Simulation summary

Pd5Au (C2/m)
functional: EAM (force field)
V/N: 15 Å³ per atom

CsRbAg6TeS3 (Cm)
functional: HISS+SOC
V/N: 34 Å³ per atom

SnPt4 (Imma)
functional: PBEsol
V/N: 16 Å³ per atom

Zr3HfO8 (C222)
functional: r²SCAN
V/N: 14 Å³ per atom

HfIrIn (P-62m)
functional: r2SCAN+SOC
V/N: 18 Å³ per atom

Sc2MoO6 (I-42m)
functional: PBEsol
V/N: 12 Å³ per atom

NbTaRu2C3 (P-1)
functional: r²SCAN
V/N: 12 Å³ per atom

Sr2RbCsSb2 (P4mm)
functional: optB88-vdW
V/N: 47 Å³ per atom

BaS6 (C2/c)
functional: LDA
V/N: 24 Å³ per atom

CaKBrI2 (P2_1/m)
functional: r²SCAN
V/N: 42 Å³ per atom

Ga2AgNaTe4 (I-4)
functional: PBEsol
V/N: 32 Å³ per atom

K4TlInCl6 (C2/m)
functional: MACE-MPA-0 (machine-learned potential)
V/N: 34 Å³ per atom